Computed values

Within HSE06, LiC2O2 (space group C2/m) is found to have a formation enthalpy of -1.13 eV per atom.

Within LAK, Zn2CdO3 (space group Cmc21) (remark: doubtful: it includes the strain energy of another functional's geometry) is found to have a formation enthalpy of -1.65 eV per atom.

Within GGA-PBEsol, Ru5CuGa4 (space group P4/mmm) is found to have a formation enthalpy of -0.15 eV per atom.

Hf2Sn2S5Se3 (space group P3m1) was studied in rev-vdW-DF2, where its formation enthalpy equals -1.00 eV per atom.

Within r2SCAN+SOC, ordered Cd0.6Zn0.4S0.4Te0.6 (space group Imm2) (remark: doubtful: it includes the strain energy of another functional's geometry) is found to have a formation enthalpy of -0.64 eV per atom.

Within HSE06, TiSiC2 (space group R3m) (remark: doubtful: it includes the strain energy of another functional's geometry) is found to have a formation enthalpy of -0.17 eV per atom.

MgB2GeO6 (space group R-3) was studied in RPA@r2SCAN, where its formation enthalpy equals -2.53 eV per atom.

Within GGA-PBEsol, BaGe6 (space group Cmcm) is found to have a formation enthalpy of -0.21 eV per atom.

C4H8N2O4 (space group C2/m) was studied in rVV10, where its formation enthalpy equals -0.61 eV per atom.

Within MACE-MPA-0 (machine-learned potential), La2NiCuGe2 (space group P-6m2) is found to have a formation enthalpy of -0.70 eV per atom.

Within HSE06, ordered Hf0.5Zr0.5CuGa (space group P-6m2) (P-6m2 order with 25% unlike pairs) (remark: doubtful: it includes the strain energy of another functional's geometry) is found to have a formation enthalpy of -0.46 eV per atom.

Li2BaGeS3Se (space group Cm) was studied in WC (remark: doubtful: it includes the strain energy of another functional's geometry), where its formation enthalpy equals -1.33 eV per atom.